Q: What does PBEsol give for orthorhombic NaCaClBr2(1 0 0) surface in Cmcm (film thickness 6.2 Å)?
A: The valence band maximum below the vacuum level is 5.67 eV.

Task: estimate the LDA result for tetragonal MnPd4 in I4/m (remark: not the ground state).
Answer: magnetic moment 0.94 μ_B/atom

Q: What does HISS give for tetragonal BaRh2Ge2 in I4/mmm?
A: The density of electronic states g(E) within roughly 0.2 eV on either side of the Fermi level is 0.178 states/eV per atom.

Task: estimate the HSE06 result for substitutional fluorine on the sulfur site in 2H-niobium disulfide (1/16 substitution) (remark: doubtful: the cells may differ in a second way, such as a distortion that only some of them made, so their differences needn't come from the stated change).
Answer: density of electronic states g(E) within roughly 0.4 eV on either side of the Fermi level 0.434 states/eV per atom

Q: What does PBEsol give for BaBeAsH in P3m1?
A: The volume is 17.9 Å3/atom.

Task: estimate the HSEsol result for a (11-20) film of PtAg3 (about 8 Å thick ({110} on the underlying cubic axes), with Mg for the outermost Ag).
Answer: calculated E_gap 0.00 eV

Task: estimate the r²SCAN result for tetragonal BaPt2Ga2(1 0 0) surface in P4/nmm (film thickness 8.9 Å).
Answer: work function 3.35 eV

Task: estimate the MACE-MPA-0 (machine-learned potential) result for orthorhombic LaIrAl2 in Cmcm.
Answer: volume 20.8 Å3/atom

Task: estimate the HSE06 result for TaMo2 in I4/mmm.
Answer: density of electronic states g(E) within roughly 0.4 eV on either side of the Fermi level 0.372 states/eV per atom

Task: estimate the r²SCAN result for hexagonal Pt2Te(0001) surface in P63/mmc (film thickness 13.0 Å).
Answer: work function 4.94 eV

Task: estimate the HSE06 result for tetragonal TiFe2Al5(1 0 0) surface in I4/mmm (film thickness 7.8 Å).
Answer: calculated E_gap 0.00 eV

Task: estimate the PBEsol result for monoclinic Si4CSn2Ge in Cm.
Answer: calculated E_gap 0.00 eV